Calculated properties

When ruthenium substituting for copper at the coincidence interface between Al-terminated θ-CuAl2(001) and N-terminated WC-type TaN(0001) (on the most strongly compressed Cu site, 1.08 nm²/solute, 3:15 matched surface cells, rotated 15°, TaN strained by 0.1%/-3.7%) is calculated with DFT (r2SCAN) (remark: not checked against measurements; an idealized interface, with no sites tried inside the TaN), the segregation energy E_seg (zero: solute substituting in bulk CuAl2, negative: bound) is 0.17 eV.